DFT results

* La₄Pd₃Rh (space group P1̄, no. 2), P1 ordering, 50% unlike pairs: DFT-PBEsol enthalpy of formation -0.76 eV/atom
* MnNi₅Ga₆ (space group Immm, no. 71): hybrid DFT (HSE06) (remark: not the ground state; doubtful: it includes the strain energy of another functional's geometry) enthalpy of formation -0.33 eV/atom